DFT results

Compound  Space group  Method  Result
filled skutterudite KRu4Sb12  -  DFT-r2SCAN  ρ 7.69 g/cm^3; energy relative to competing phases 9 meV atom⁻¹; crystal binding energy relative to isolated atoms 3.58 eV per atom; total DOS at the Fermi energy 0.89 per eV per atom
O2 Sr1 Zn1  No. 152  DFT-r2SCAN  ρ 5.06 g/cm^3; energy relative to competing phases 27 meV atom⁻¹; crystal binding energy relative to isolated atoms 4.53 eV per atom
BaHgPF  P4/nmm  r²SCAN+rVV10  ρ 7.31 g/cm^3; crystal binding energy relative to isolated atoms 3.74 eV per atom; total DOS at the Fermi energy 0.051 per eV per atom
Hg1 Ni1 O8 Pt3  No. 166  r²SCAN+U  ρ 9.43 g/cm^3; energy relative to competing phases 69 meV atom⁻¹
β-HfNBr  -  r²SCAN+rVV10  ρ 8.23 g/cm^3; energy relative to competing phases -154 meV atom⁻¹; crystal binding energy relative to isolated atoms 6.29 eV per atom
Ge1 Hf2 S4 Se1  No. 166  DFT-r2SCAN  ρ 5.59 g/cm^3; energy relative to competing phases 4 meV atom⁻¹; crystal binding energy relative to isolated atoms 5.29 eV per atom; total DOS at the Fermi energy 0.10 per eV per atom
Bi2 Fe4 Ir3 Ti9  No. 44  DFT-r2SCAN  ρ 9.32 g/cm^3; crystal binding energy relative to isolated atoms 5.27 eV per atom; total DOS at the Fermi energy 0.48 per eV per atom
Li2MgHfZrN4  R3m  DFT-r2SCAN  ρ 6.34 g/cm^3; energy relative to competing phases 13 meV atom⁻¹; crystal binding energy relative to isolated atoms 5.47 eV per atom